Computed values

transition-state theory on r2SCAN+rVV10 predicts that the ligand transfer F* + BBr3 → Br* + BFBr2, which hands Br to a top Hf atom (originally bonded to 5 F and 3 O) on m-HfO2(-111) fluorinated to 18.3 F per nm² (1.31 nm² cell) (remark: this method missed its lab check on barriers; a lower path may exist; a surface atom is also pulled from its site; the starting site has a lower form; the surface is metastable, as it has a lower form) has a log10 of the pseudo-first-order rate constant in s⁻¹ per free site, from the gas at 1 Torr and 150 °C of -4.9, a log10 of the pseudo-first-order rate constant in s⁻¹ per free site, from the gas at 1 Torr and 250 °C of -3.8, a log10 of the pseudo-first-order rate constant in s⁻¹ per free site, from the gas at 1 Torr and 350 °C of -3.0, a log10 of the rate constant (s⁻¹) from the adsorbed state at 150 °C of 1.9, a log10 of the rate constant (s⁻¹) from the adsorbed state at 250 °C of 3.9 and a log10 of the rate constant (s⁻¹) from the adsorbed state at 350 °C of 5.3. transition-state theory on r2SCAN+rVV10 gives the etch step (*Si)2(*SiH)SiH + NF2(g) → (*Si)2(*SiH)Si• + NHF2(g) (NF2• taking H) on H-terminated Si(100)-(2×1) (one H per dimer atom) (1.18 nm² cell) (remark: this method missed its lab check on barriers; semilocal DFT tends to lower or remove radicals' barriers) a common logarithm of the rate in s⁻¹ per empty site for crossing the barrier from the gas at 1 Torr and 25 °C of -2.2, a common logarithm of the rate in s⁻¹ per empty site for crossing the barrier from the gas at 1 Torr and 250 °C of -0.1, a common logarithm of the rate in s⁻¹ per empty site for crossing the barrier from the gas at 1 Torr and 600 °C of 1.2 and a log10 of the rate constant in s⁻¹ for reaction from the adsorbed state at 25 °C of 5.7. transition-state theory on ωB97M-V//r2SCAN+rVV10 gives the reaction O-TaCl4* + GeH4 → O-TaHCl3* + GeH3Cl (ligand swap with a co-reactant; following O-H* + TaCl5 → O-TaCl4* + HCl; the grafted Ta is bonded to one O and one OH of the surface) on α-cristobalite SiO2(101) with single silanols (one OH per surface Si) at 4.9 per nm² (1.63 nm² cell) (remark: not checked against measurements; the products lie above the transition state) a lg(r/s⁻¹) per free surface site, gas → TS, 1 Torr, 100 °C of -8.5, a lg(r/s⁻¹) per free surface site, gas → TS, 1 Torr, 200 °C of -6.1, a lg(r/s⁻¹) per free surface site, gas → TS, 1 Torr, 300 °C of -4.5, a lg(r/s⁻¹) per free surface site, gas → TS, 1 Torr, 400 °C of -3.3, a log10 of the rate constant in s⁻¹ from the adsorbed state at 100 °C of -2.9 and a log10 of the rate constant in s⁻¹ from the adsorbed state at 200 °C of 0.2. transition-state theory on r2SCAN+rVV10 gives the ligand transfer O* + SO2Cl2 → O-SO2Cl* + Cl*, which hands Cl to a top Zn atom (originally bonded to 3 O) on bare wurtzite ZnO(10-10) (1.34 nm² cell) (remark: not checked against measurements) a log10 of the pseudo-first-order rate constant in s⁻¹ per free site, from the gas at 1 Torr and 150 °C of 4.4, a log10 of the pseudo-first-order rate constant in s⁻¹ per free site, from the gas at 1 Torr and 250 °C of 3.7, a log10 of the pseudo-first-order rate constant in s⁻¹ per free site, from the gas at 1 Torr and 350 °C of 3.2, a log10 of the rate constant (s⁻¹) from the adsorbed state at 150 °C of 7.1, a log10 of the rate constant (s⁻¹) from the adsorbed state at 250 °C of 8.0 and a log10 of the rate constant (s⁻¹) from the adsorbed state at 350 °C of 8.7. transition-state theory on HSE06-D3(BJ)//r2SCAN+rVV10 predicts that the etch step (*Ge)2(*GeH)GeF + HCl(g) → (*Ge)(*GeH)GeClF + *GeH (HCl breaking the Ge-Ge back bond) on H-terminated Ge(100)-(2×1) (one H per dimer atom) (1.28 nm² cell) (remark: r2SCAN+rVV10 missed its lab check on barriers) has a common logarithm of the rate in s⁻¹ per empty site for crossing the barrier from the gas at 1 Torr and 25 °C of -16.7, a common logarithm of the rate in s⁻¹ per empty site for crossing the barrier from the gas at 1 Torr and 250 °C of -8.2, a common logarithm of the rate in s⁻¹ per empty site for crossing the barrier from the gas at 1 Torr and 600 °C of -3.6, a log10 of the rate constant in s⁻¹ for reaction from the adsorbed state at 25 °C of -13.7, a log10 of the rate constant in s⁻¹ for reaction from the adsorbed state at 250 °C of -2.5 and a log10 of the rate constant in s⁻¹ for reaction from the adsorbed state at 600 °C of 3.6. transition-state theory on HSE06-D3(BJ)//r2SCAN+rVV10 with a ωB97M-V cluster correction predicts that the etch step (*C)3SiF + HF(g) → (*C)2SiF2 + *CH (HF breaking the Si-C back bond) on 4H-SiC(0001), with one H on each top Si atom (0.98 nm² cell) (remark: r2SCAN+rVV10 missed its lab check on barriers; on the hexagonally stacked one of this polytype's two terraces) has a common logarithm of the rate in s⁻¹ per empty site for crossing the barrier from the gas at 1 Torr and 25 °C of -37.7, a common logarithm of the rate in s⁻¹ per empty site for crossing the barrier from the gas at 1 Torr and 250 °C of -20.5, a common logarithm of the rate in s⁻¹ per empty site for crossing the barrier from the gas at 1 Torr and 600 °C of -11.3, a log10 of the rate constant in s⁻¹ for reaction from the adsorbed state at 25 °C of -32.1 and a log10 of the rate constant in s⁻¹ for reaction from the adsorbed state at 250 °C of -13.5. transition-state theory on ωB97M-V//r2SCAN+rVV10 gives the reaction AsH3(g) → AsH2* + H* (dissociative adsorption; AsH2 goes to the Ga atom and H to the As atom) at two top atoms that surface each other across a trough (bare Ga and bare As) on clean GaAs (110) (1.35 nm² cell) (remark: r2SCAN+rVV10 missed its lab check on barriers) a lg(r/s⁻¹) per free surface site, gas → TS, 1 Torr, 400 °C of 1.6, a lg(r/s⁻¹) per free surface site, gas → TS, 1 Torr, 550 °C of 1.8, a lg(r/s⁻¹) per free surface site, gas → TS, 1 Torr, 700 °C of 2.0, a log10 of the rate constant in s⁻¹ from the adsorbed state at 400 °C of 7.3, a log10 of the rate constant in s⁻¹ from the adsorbed state at 550 °C of 8.2 and a log10 of the rate constant in s⁻¹ from the adsorbed state at 700 °C of 8.9. transition-state theory on HSE06-D3(BJ)//r2SCAN+rVV10 gives the reaction SiH2Cl2(g) → SiH2Cl* + Cl* (dissociative adsorption; SiH2Cl goes to the Ge atom and Cl to the Si atom) at the two atoms of one dimer (bare Si and bare Ge) on hydrogen-covered Si0.5Ge0.5 (001) surface with 2×1 periodicity, apart from the reaction site, with in-plane lattice constrained to silicon (ε = −2.0%) (2.36 nm² cell) (remark: r2SCAN+rVV10 missed its lab check on barriers; a barrierless path may exist; one random arrangement of the alloy) a lg(r/s⁻¹) per free surface site, gas → TS, 1 Torr, 400 °C of 3.3, a lg(r/s⁻¹) per free surface site, gas → TS, 1 Torr, 600 °C of 2.9, a lg(r/s⁻¹) per free surface site, gas → TS, 1 Torr, 800 °C of 2.6, a lg(r/s⁻¹) per free surface site, gas → TS, 1 Torr, 1000 °C of 2.5, a log10 of the rate constant in s⁻¹ from the adsorbed state at 400 °C of 10.5 and a log10 of the rate constant in s⁻¹ from the adsorbed state at 600 °C of 10.8. transition-state theory on ωB97M-V//r2SCAN+rVV10 predicts that the reaction N-H* + WF6 → N-WF5* + HF (first ligand exchange) on β-Si3N4(0001), surface coverage 6.0 NH2 nm⁻² and 6.0 NH nm⁻² (1.50 nm² cell) (remark: r2SCAN+rVV10 missed its lab check on barriers; other bonds change too) has a lg(r/s⁻¹) per free surface site, gas → TS, 1 Torr, 100 °C of -0.7, a lg(r/s⁻¹) per free surface site, gas → TS, 1 Torr, 200 °C of -0.4, a lg(r/s⁻¹) per free surface site, gas → TS, 1 Torr, 300 °C of -0.2, a lg(r/s⁻¹) per free surface site, gas → TS, 1 Torr, 400 °C of -0.1, a log10 of the rate constant in s⁻¹ from the adsorbed state at 100 °C of -0.4 and a log10 of the rate constant in s⁻¹ from the adsorbed state at 200 °C of 2.5.